Calculated properties

Formula, Symmetry, System, Functional, Result
MoGa32Sn7Sb16Te8, P-42m, -, r²SCAN+rVV10, site magnetic moment (max.) 1.59 μ_B; saturation magnetic polarisation Js 0.00 T; energetic preference for ferromagnetism over the lowest-lying alternative ordering -3 meV per magnetic atom
Rb7SrCe3GdS12, P2, -, r²SCAN+rVV10, average volume per atom 29.4 Å^3/atom
Ba₂LiMg₄O₂₄P₄TlW₂, R3, (0001) surface plane, "G₀W₀@r²SCAN, with the vacuum from r²SCAN", G₀W₀ ionisation potential (IP) 11.02 eV; depth of the G0W0 quasiparticle conduction band edge below the vacuum level 6.32 eV
In₇Ir₈K₁₅O₃₀, C2/m, -, r2SCAN, energy above the lowest-energy combination of other phases 43 meV per atom
GaKSe₄Si, I222, -, r²SCAN+rVV10, magnetic moment 0.00 μ_B/atom
GaNi₂Si₃, P4̄m2, H interstitial, r2SCAN, total magnetic moment of the cell with one extra H atom relative to the pristine cell 0.00 μ_B
N₄O₃Si₃Y₂ melilite, -, -, PBEsol, modulus of rigidity (G) 96 GPa; modulus of elasticity in tension 241 GPa
Ga₂MgMn, P4/mmm, (102) surface plane, r2SCAN, work function 4.10 eV
AsCu₃S₄, P4̄3m, -, HSE06+D3, magnetic moment 0.00 μ_B/atom
In2Ga4Si3O15, P21/m, -, HSEsol, magnetic moment 0.00 μ_B/atom
SbP8, C2/m, -, r²SCAN+rVV10, ΔEf 0.04 eV atom⁻¹
Cd₃In₂Pd₂, Ibam, "(110) surface plane, slab: large", r2SCAN, r²SCAN adsorption energy of COOH -0.69 eV; r²SCAN adsorption energy of HCOO -1.34 eV; ΔEad(COOH) − ΔEad(HCOO) from DFT with r²SCAN 0.64 eV
Ac₄Co₃GaO₁₂, P1̄, -, r²SCAN+U, average volume per atom 12.3 Å^3/atom
CaSbTe₂YZn, R3̄m, -, r2SCAN, B0 26 GPa
Sb₂Se₂Te, R3̄m, -, r²SCAN+rVV10, modulus of rigidity (G) 21 GPa; modulus of elasticity in tension 53 GPa
O₃SbTl, P6₃22, -, r²SCAN+rVV10, calculated density 7.22 g/cm3; energy above the lowest-energy combination of other phases -82 meV per atom; cohesive energy (E_coh) 4.17 eV atom⁻¹